Simulation summary

| Compound | Symmetry | System | Method | Remark | Result |
|---|---|---|---|---|---|
| cubic dysprosia | - | point defect Mg_Dy, Wyckoff position 8a (0, 0, 0) | r²SCAN with HSE06 band edges | further charges may be stable; 4f levels left out | (-/0) charge transition level above the VBM 1.15 eV; (-/0) charge transition level below the CBM 4.33 eV |
| orthorhombic ZnBe2S3 | #43 | point defect Zn_S, Wyckoff site 16b, x = 0.02, y = 0.08, z = 0.62 | hybrid DFT (HSE06) | - | (+/2+) charge transition level above the VBM 2.06 eV; (+/2+) charge transition level below the CBM 2.04 eV; (0/+) charge transition level above the VBM 2.48 eV; (0/+) charge transition level below the CBM 1.62 eV; (-/0) charge transition level above the VBM 3.26 eV; (-/0) charge transition level below the CBM 0.84 eV |
| rhombohedral barium hexafluorostannate (BaSnF6) | #148 | point defect Ni_Sn | DD-RSH-CAM | - | (4-/2-) charge transition level above the VBM 10.17 eV; (4-/2-) charge transition level below the CBM 1.62 eV |
| monoclinic zirconium dioxide | #14 | point defect La_Zr | DFT (r2SCAN) | - | (-/0) charge transition level above the VBM 0.16 eV |
| Cu2O | Pn-3m | N on O's site next to N on O's site | hybrid DFT (HSE06) | - | (0/+) charge transition level above the VBM 0.10 eV; (0/+) charge transition level below the CBM 1.93 eV; (-/0) charge transition level above the VBM 0.52 eV; (-/0) charge transition level below the CBM 1.51 eV; (2-/-) charge transition level above the VBM 1.24 eV; (2-/-) charge transition level below the CBM 0.79 eV |
| trigonal Tb2SiCl2 | #164 | point defect N_Si | hybrid DFT (HSE06) | 4f levels left out | (0/+) charge transition level above the VBM 0.19 eV; (0/+) charge transition level below the CBM 0.00 eV |
| tetragonal PdB2O4 | #122 | point defect V_O, Wyckoff 8d, x = 0.25, y = 0.25, z = 0.12 | hybrid DFT (HSE06) | further charges may be stable | (+/2+) charge transition level above the VBM 0.71 eV; (+/2+) charge transition level below the CBM 2.21 eV; (0/+) charge transition level above the VBM 2.86 eV; (0/+) charge transition level below the CBM 0.07 eV |
| tetragonal Zn4BeS5 | #119 | point defect S_i | hybrid DFT (HSE06) | - | (2-/-) charge transition level above the VBM 3.18 eV; (2-/-) charge transition level below the CBM 0.58 eV |
| cubic lithium oxide (Li2O) | #225 | point defect S_O | r²SCAN with HSE06 band edges | - | (0/+) charge transition level above the VBM 1.12 eV; (0/+) charge transition level below the CBM 5.53 eV |
| La2GaN3 | C2/c | Mg on Ga's site | hybrid DFT (HSE06) | further charges may be stable | (-/0) charge transition level above the VBM 0.19 eV; (-/0) charge transition level below the CBM 2.44 eV |
| cubic Y2O3 | Ia-3 | B on O's site | hybrid DFT (HSE06) | further charges may be stable | (3-/-) charge transition level above the VBM 5.37 eV; (3-/-) charge transition level below the CBM 0.28 eV |
| cubic La3Cu3Sb4 | #220 | point defect H_i | hybrid DFT (HSE06) | - | (0/+) charge transition level above the VBM 0.54 eV; (0/+) charge transition level below the CBM 0.00 eV |